Crystal  System  Functional  C$_Q$(⁷³Ge) [MHz]  Voronoi atomic spin population ρ [electrons]
tetragonal GeO$_2$  (N$_{\mathrm{O}}$ + As$_{\mathrm{Ge}}$) complex, charge +1, spin 1/2, about Cs symmetry, nucleus: Ge with 5 O at 1.85 to 1.94 Å and 1 N at 1.93 Å, 1.93 Å from the atom with the most spin  r2SCAN on HSE06 geometries  30.8  -0.008